Ni3 Pd13 (Amm2, #38)
functional: DFT (r2SCAN)
magnetic moment: 0.46 μB per atom